Calculations on C$_{2}$H$_{6}$Zn [P2$_{1}$/c, monoclinic] (under 2 GPa pressure) with rMGGAC yield a mean electron effective mass of 0.94 electron masses.

With r²SCAN, we obtain for AlSbSSe$_{3}$ [P1, triclinic] a mean electron effective mass of 0.70 electron masses.